DFT results

crystal	case	functional	remark	result
gaseous Al(dmp)3	dmp: 3-dimethylaminopropyl	PBE0-D3(BJ)	-	permanent dipole moment 0.51 D; ε_HOMO -5.89 eV; computed E_LUMO − E_HOMO 5.67 eV; zero-point energy (ZPE) 1326.1 kJ/mol; entropy at 298 K and standard pressure 666 J/(mol K); harmonic wavenumber of the strongest infrared band 2934 cm⁻¹
Ti-doped polar orthorhombic HfO2 (Pca2₁) with Ti on 6.25% of cation sites	(001)-oriented film, ε = +2% (biaxial), one Hf30Ti2O64 special quasirandom structure, monodomain, x1 along the long cell axis, x3 along P referenced to fluorite	r²SCAN+rVV10	not checked against measurements	e33 piezoelectric coefficient -2.21 C m⁻²; e31 piezoelectric coefficient -3.71 C m⁻²; e32 piezoelectric coefficient -2.15 C m⁻²; e15 piezoelectric coefficient -0.73 C m⁻²; e24 piezoelectric coefficient 0.44 C m⁻²
interstitially incorporated Ir in amorphous SiO2	net charge 0, mean of the cells	DD-PBE0 on r²SCAN geometries	not checked against measurements; a learned potential made the glass	activation barrier for moving 10 Å from the ground-state site 2.26 eV
OH-terminated α-cristobalite SiO2(101) bearing 4.9 single Si–OH groups per square nanometer	Cl atom (bonded to Nb; Cl-Nb 2.36 Å; one of 4 alike) of intact adsorbed NbCl5, surface concentration Γ = 0.61 nm⁻²	PBEsol ΔSCF on r²SCAN+rVV10 geometries	its lab check passed, but had no case like this	EB(Cl 2p3/2) (adsorbate-free surface E_vac = 0, calibrated to one experimental line) 204.65 eV